ZnHfN₂ (P3m1, trigonal), interstitial P atom by r²SCAN, against HSE06's band edges => defect's donor level, below the conduction-band bottom 1.44 eV, defect's acceptor level, above the valence-band top 1.92 eV, defect's deepest level, from the nearer band edge 1.44 eV
sulvanite-type copper niobium sulfide by r²SCANh => computed band gap 2.5 eV
TaNb₂O₆ (P2₁/c, monoclinic) by r2SCAN => electronic permittivity by r2SCAN 12.33
SrMg₉Ag₃ (C2/m, monoclinic) by r2SCAN => bulk modulus 46 GPa
Bi₁₂CoIn₃O₂₈ (C2, monoclinic) by r2SCAN => density 8.85 g/cm³, energy above competing phases 54 meV/atom, cohesive energy 3.94 eV/atom
β-lithium metatitanate by r2SCAN => depth of the self-trapped electron's level 1.81 eV, electron self-trapping energy 0.70 eV, self-trapping energy of an electron on a metal or metalloid 0.70 eV
Nb₄Ga₂C(111) surface (F-43m, cubic) by r2SCAN => surface energy 2.2 J/m2
rhenium selenide sulfide (P-1, triclinic) by r²SCAN+rVV10 => volume 20 Å³/atom
MgHg₂Se₂S(100) surface (Cmc2₁, orthorhombic) by r²SCAN+rVV10 => ionization potential 6.2 eV
Zn₂In₂O₅ (R3m, rhombohedral) by an optimally tuned hybrid (PBE-based) => tuned share of exact exchange at short range 24.4 %, spread of the Wannier function that it's tuned on 1.39 Å²
Zr6Al24C24O (P31m), no spin by r2SCAN => density 3.85 g/cm³, cohesive energy 5.95 eV/atom, states at Fermi level 0.231 per eV per atom
Nb₃V (Fm-3m, cubic) by r2SCAN => bulk modulus 157 GPa
Zr₂SnO₂ (I4/mmm, tetragonal) by r²SCAN+rVV10 => formation energy -2.4 eV/atom
FeVSbO₆ (P4₂nm, tetragonal) by r²SCAN+U => computed band gap 1.7 eV
double perovskite La₂MgGeO₆(11-20) surface by r2SCAN => semilocal electron affinity 1.68 eV, semilocal ionisation energy 6.65 eV
Ag₃BiCl₆ (R-3, rhombohedral) by r2SCAN => distance from the electrons' edge to the other spin's 0.00 eV, electrons' distance to the next band at their edge 1.17 eV, holes' least distance to the next band, among the states near their edge 0.36 eV, hole mass in the lightest direction 1.11 mₑ, hole mass in the heaviest direction 1.27 mₑ, distance from the holes' edge to the other spin's 0.00 eV